Crystal & Space group & System & Functional & Impurity solution enthalpy [eV] & Dopant solution energy at the solubility limit [eV] & Solute misfit volume ΔV [Å³] & Binding energy E$_{bind}$ between a dopant atom and a vacancy [eV] \\
\hline
Nb15PbB16 & Cmm2 & dilute Pb solute & r2SCAN & 5.38 & 5.38 & 5.4 & 1.66 \\